Simulation summary

HSE06-D3(BJ)//r2SCAN+rVV10 run on α-cristobalite SiO₂(101) slab terminated with OCH₃ at 4.9 groups/nm², reaction OMe* + MoOCl4 → Cl* + MoOCl3(OMe), lateral cell area: 1.63 nm² (remark: r2SCAN+rVV10 missed its lab check on barriers) finished: activation barrier (from the adsorbed state) = 1.40 eV, transition-state energy (relative to the separated reactants) = 0.65 eV